PBEsol predicts that monoclinic CsRbH$_2$BrCl$_3$ (C2, monoclinic) has a ΔH$_f$ of -1.3 eV/atom.